DFT results

| Compound | System | Method | Remark | Mean ICOHP of the intact back bonds to Al before the modification (surface Al bonded to 1 S of the added atoms) [eV] | Mean ICOHP of the intact back bonds to Al after the modification (surface Al bonded to 1 S of the added atoms) [eV] |
|---|---|---|---|---|---|
| initially clean Al(111) after adsorption of 14.5 S atoms per nm² | lateral cell area of 0.83 nm² | r²SCAN+rVV10 | a rebuilt layer, which a real surface needn't reach; from a provisional projection | -1.84 | -2.26 |